Computed values

Compound  Space group  System  Functional  Remark  ρλ at constant λ [×10⁻¹⁶ Ω m²]
Li2AuTl  F-43m  r2SCAN structure  LAK  the lattice has imaginary phonons at 295 K in one or more functionals  10.7
beta-Pd₃Mg  -  relaxed using the r2SCAN functional  HSE06  -  9.26